HoAgSn [P63mc] by DFT (r2SCAN) => free-carrier plasma energy without interband screening 1.97 eV, unscreened plasma energy (minimum over polarisation directions) 1.37 eV, energy of the lowest plasmon mode 13.14 eV, solar absorptivity of the opaque material 50 %, luminous transmittance of a 10 nm thick film 17 %, hyperbolic window width 0.01 eV
Mg3RhPd2 [P4/mmm] by DFT (r2SCAN) => free-carrier plasma energy without interband screening 5.25 eV, unscreened plasma energy (minimum over polarisation directions) 5.16 eV, energy of the lowest plasmon mode 14.70 eV, plasmonic figure of merit −ε′/ε″ at 633 nm 0.85, solar absorptivity of the opaque material 32 %, luminous transmittance of a 10 nm thick film 35 %
GaRhCa2 [P2_1/m, no. 11] by DFT (r2SCAN) => free-carrier plasma energy without interband screening 3.55 eV, unscreened plasma energy (minimum over polarisation directions) 2.04 eV, energy of the lowest plasmon mode 7.66 eV, plasmonic figure of merit −ε′/ε″ at 633 nm 0.18, solar absorptivity of the opaque material 43 %, luminous transmittance of a 10 nm thick film 33 %
InNb2B [R-3m, no. 166] by DFT (r2SCAN) => free-carrier plasma energy without interband screening 2.71 eV, energy of the lowest plasmon mode 18.40 eV, solar absorptivity of the opaque material 46 %, luminous transmittance of a 10 nm thick film 23 %, hyperbolic window width 0.00 eV, average interband ε₂ between 800 and 2500 nm 35
Ra2YCr3O8 [P4/mmm] by r2SCAN+U => free-carrier plasma energy without interband screening 1.12 eV, unscreened plasma energy (minimum over polarisation directions) 0.52 eV, energy of the lowest plasmon mode 0.53 eV, threshold photon energy ħω_ib for interband absorption 1.16 eV, transparency window width above the plasmon energy 0.63 eV, solar absorptivity of the opaque material 83 %
ScPt4Zn3 [I4/mmm] by DFT (r2SCAN) => free-carrier plasma energy without interband screening 4.50 eV, unscreened plasma energy (minimum over polarisation directions) 4.37 eV, energy of the lowest plasmon mode 12.86 eV, plasmonic figure of merit −ε′/ε″ at 633 nm 0.05, solar absorptivity of the opaque material 40 %, luminous transmittance of a 10 nm thick film 20 %
ZnPd3 [P6_3/mmc, no. 194] by DFT (r2SCAN) => free-carrier plasma energy without interband screening 4.93 eV, unscreened plasma energy (minimum over polarisation directions) 4.27 eV, plasmonic figure of merit −ε′/ε″ at 633 nm 0.39, solar absorptivity of the opaque material 35 %, luminous transmittance of a 10 nm thick film 27 %, hyperbolic window width 0.00 eV
Sc2WFe3 [P63/mmc] by DFT (r2SCAN) => free-carrier plasma energy without interband screening 2.58 eV, unscreened plasma energy (minimum over polarisation directions) 2.07 eV, energy of the lowest plasmon mode 10.28 eV, plasmonic figure of merit −ε′/ε″ at 633 nm 0.17, solar absorptivity of the opaque material 40 %, luminous transmittance of a 10 nm thick film 24 %
HfFe2Al5 [I4/mmm] by DFT (r2SCAN) => free-carrier plasma energy without interband screening 3.54 eV, unscreened plasma energy (minimum over polarisation directions) 2.50 eV, energy of the lowest plasmon mode 17.30 eV, solar absorptivity of the opaque material 43 %, luminous transmittance of a 10 nm thick film 19 %, hyperbolic window width 0.00 eV
BaCa2Pt9 [R-3m] by DFT (r2SCAN) => free-carrier plasma energy without interband screening 3.45 eV, unscreened plasma energy (minimum over polarisation directions) 2.17 eV, plasmonic figure of merit −ε′/ε″ at 633 nm 0.26, solar absorptivity of the opaque material 37 %, luminous transmittance of a 10 nm thick film 20 %, hyperbolic window width 0.00 eV
Zn2Ag5 [C2/c, no. 15] by DFT (r2SCAN) => free-carrier plasma energy without interband screening 7.71 eV, unscreened plasma energy (minimum over polarisation directions) 6.63 eV, energy of the lowest plasmon mode 7.46 eV, plasmonic figure of merit −ε′/ε″ at 633 nm 4.1, solar absorptivity of the opaque material 13 %, luminous transmittance of a 10 nm thick film 40 %
Co3PtN [Pm-3m] by DFT (r2SCAN) => free-carrier plasma energy without interband screening 3.52 eV, energy of the lowest plasmon mode 20.05 eV, solar absorptivity of the opaque material 43 %, luminous transmittance of a 10 nm thick film 18 %, average interband ε₂ between 800 and 2500 nm 32
Ni2CaP4 [Fddd, no. 70] by DFT (r2SCAN) => free-carrier plasma energy without interband screening 2.99 eV, unscreened plasma energy (minimum over polarisation directions) 2.47 eV, energy of the lowest plasmon mode 18.62 eV, solar absorptivity of the opaque material 55 %, luminous transmittance of a 10 nm thick film 35 %, hyperbolic window width 0.00 eV
BaNiSn [Pnma] by DFT (r2SCAN) => free-carrier plasma energy without interband screening 2.24 eV, unscreened plasma energy (minimum over polarisation directions) 1.39 eV, energy of the lowest plasmon mode 10.65 eV, solar absorptivity of the opaque material 51 %, luminous transmittance of a 10 nm thick film 43 %, hyperbolic window width 0.00 eV
Ir6Ti2B [P4/mmm, no. 123] by DFT (r2SCAN) => free-carrier plasma energy without interband screening 4.27 eV, unscreened plasma energy (minimum over polarisation directions) 3.45 eV, solar absorptivity of the opaque material 42 %, luminous transmittance of a 10 nm thick film 8 %, hyperbolic window width 0.00 eV, average interband ε₂ between 800 and 2500 nm 22
AlGaTa [Cmcm, no. 63] by DFT (r2SCAN) => free-carrier plasma energy without interband screening 4.56 eV, unscreened plasma energy (minimum over polarisation directions) 3.69 eV, energy of the lowest plasmon mode 18.28 eV, solar absorptivity of the opaque material 48 %, luminous transmittance of a 10 nm thick film 27 %, hyperbolic window width 0.00 eV